Calculations on Ni14GaAs (nickel gallium arsenide) (P4/mmm, no. 123) with HSE yield a calculated energy band gap of 0.00 eV.

With r²SCAN, we obtain for Cu2Zr2Si2AsP (P4mm, no. 99) a bare Drude plasma energy of 3.26 eV, a smallest principal value of unscreened ħω_p of 2.13 eV, an energy of the lowest-lying plasmon of 18.56 eV, a percentage of solar radiation absorbed by an opaque slab of 49 %, a VLT (10 nm film) of 24 % and a spectral width of the hyperbolic regime of 0.00 eV.

With r2SCAN+rVV10 shifted to the HSE06 gap, we obtain for BiCdInS4 (bismuth cadmium indium sulfide) (Imma, no. 74) a static refractive index n(0) of 2.74, a clamped-ion dielectric permittivity ε(∞) of 7.51, an optical constant n at 589 nm of 3.00, an optical anisotropy Δn in the long-wavelength limit of 0.028, a double refraction for 589 nm light of 0.048 and an optical absorption edge at 1 μm⁻¹ (direct transitions only) of 2.55 eV.

With r2SCAN+rVV10, we obtain for Cm2SiI2 (P-3m1, no. 164) a Cm 6d orbital occupancy per atom of 2.0, a Cm 5f orbital occupancy per atom of 7.1, a mean energy of the occupied curium 5f states measured from EF of -3.41 eV, a number of 3p electrons per silicon atom in filled states of 3.1, an occupied Si 3p band centre relative to EF of -1.13 eV and a number of 5p electrons per iodine atom in filled states of 5.2.

With r²SCAN, we obtain for Li2Cu2PuSe4 (lithium copper plutonium selenide) (C2/m, no. 12) an occupied Se 4p band centre relative to EF of -3.05 eV.

Calculations on RbLiHgTe2 (rubidium lithium mercury telluride) (I-4m2, no. 119) with r2SCAN+rVV10 yield a hole effective mass in the ab plane of 1.6 m₀ and a c-axis hole effective mass of 0.24 m₀.

With r²SCAN, we obtain for the 193Ir Mössbauer effect in intermetallic NiIrIn2 (P4/mmm, no. 123) an Ir Mössbauer shift δ (w.r.t. Ir metal) of -1.36 mm/s.

With HSE, we obtain for Ga2CoTeO6 (C2/c, no. 15) a calculated energy band gap of 4.04 eV.